Computed values

OH adsorbed on O-precovered (11.8 nm⁻²) Si-terminated TaSi$_{2}$(10$\bar{1}$2), surface cell area 1.53 nm² / r2SCAN+rVV10//rev-vdW-DF2 (remark: the same calculation in rev-vdW-DF2 missed its lab check on clean surfaces; the surface itself rearranges; the layer rearranges into a lower form than its reference; the layer has a lower arrangement that the search missed) / ΔE$_{form}$ (ref. H$_{2}$O(g) and H$_{2}$(g)) -2.34 eV / ΔΔE_ads vs. clean surface (positive = weaker binding) -1.07 eV